DFT results

Task: estimate the LDA result for wurtzite-type AlN with yttrium substituted on 16.7% of the cation sites ((0001) film at -2% biaxial strain, one quasi-random Al40Y8N48 cell, single domain) (remark: the same calculation in r2SCAN+rVV10 missed its lab check).
Answer: effective d33 of a film clamped by its substrate, along the film normal 4.73 pm/V

Q: What does PBEsol give for wz-Al0.67Sc0.33N:Mg,Ti with 8.33% Mg and 8.33% Ti as percentages of all cation sites (stress-free, one quasi-random Al24Sc16Ti4Mg4N48 cell, single domain) (remark: the same calculation in r2SCAN+rVV10 missed its lab check; functionals disagree widely)?
A: The effective d33,f of a film clamped by its substrate, along c is 42.89 pm/V.

Task: estimate the r2SCAN result for polar orthorhombic (Pca21) HfO2 with Y on 6.25% of the cation sites and compensating vacancies on 1.56% of the O sites ((111) film at +1% biaxial strain, one quasi-random Hf30Y2O63 cell, single domain, axis 1 the long one and 3 along the polarization as counted from fluorite) (remark: not checked against measurements).
Answer: effective d33 of a film clamped by its substrate, along the film normal -1.28 pm/V

Q: What does PBEsol give for polar orthorhombic (Pca21) ZrO2 with uncompensated vacancies on 3.12% of the O sites ((001) film at +2% biaxial strain, Zr32O62 cell, single domain, axis 1 the long one and 3 along the polarization as counted from fluorite) (remark: not checked against measurements)?
A: The effective d33 of a film clamped by its substrate, along the film normal is -8.66 pm/V.

Q: What does LDA give for o-HfO2 (Pca2₁, polar) ((101) film at -3% biaxial strain, single domain, axis 1 the long one and 3 along the polarization as counted from fluorite) (remark: not checked against measurements)?
A: The effective d33 of a film clamped by its substrate, along the film normal is -5.16 pm/V.

Task: estimate the r²SCAN+rVV10 result for wurtzite-type Al0.67Sc0.33N with lanthanum substituted on 8.33% of the cation sites ((0001) film at +3% biaxial strain, one quasi-random Al28Sc16La4N48 cell, single domain) (remark: this method missed its lab check).
Answer: effective d33 of a film clamped by its substrate, along the film normal 20.18 pm/V

Task: estimate the PBEsol result for polar orthorhombic (Pca21) Hf0.5Zr0.5O2 with Ga on 6.25% of the cation sites and compensating vacancies on 1.56% of the O sites ((001) film at 0% biaxial strain, one quasi-random Hf15Zr15Ga2O63 cell, single domain, axis 1 the long one and 3 along the polarization as counted from fluorite) (remark: not checked against measurements).
Answer: effective d33 of a film clamped by its substrate, along the film normal -3.10 pm/V

Task: estimate the r²SCAN+rVV10 result for polar orthorhombic (Pca21) ZrO2 with Gd on 6.25% of the cation sites and compensating vacancies on 1.56% of the O sites ((001) film at -2% biaxial strain, one quasi-random Zr30Gd2O63 cell, single domain, axis 1 the long one and 3 along the polarization as counted from fluorite) (remark: not checked against measurements; functionals disagree widely).
Answer: effective d33 of a film clamped by its substrate, along the film normal -0.45 pm/V

Task: estimate the PBEsol result for Ti-substituted Pca2₁ ZrO2, 6.25% of cation sites ((111) film at +1% biaxial strain, one quasi-random Zr30Ti2O64 cell, single domain, axis 1 the long one and 3 along the polarization as counted from fluorite) (remark: not checked against measurements).
Answer: effective d33 of a film clamped by its substrate, along the film normal -1.59 pm/V

Task: estimate the LDA result for wurtzite-type ZnO with magnesium substituted on 50% of the cation sites ((0001) film at -2% biaxial strain, one quasi-random Zn24Mg24O48 cell, single domain) (remark: the same calculation in r2SCAN+rVV10 missed its lab check).
Answer: effective d33 of a film clamped by its substrate, along the film normal 5.18 pm/V

Task: estimate the PBEsol result for wurtzite-type AlN with scandium substituted on 41.7% of the cation sites ((0001) film at -1% biaxial strain, one quasi-random Al28Sc20N48 cell, single domain) (remark: not checked against measurements; functionals disagree widely).
Answer: effective d33 of a film clamped by its substrate, along the film normal 15.48 pm/V

Q: What does r²SCAN+rVV10 give for wurtzite GaN with Zn on 16.7% of the cation sites and Hf on 16.7% of the cation sites ((0001) film at -2% biaxial strain, one quasi-random Ga32Zn8Hf8N48 cell, single domain) (remark: this method missed its lab check)?
A: The effective d33 of a film clamped by its substrate, along the film normal is 2.99 pm/V.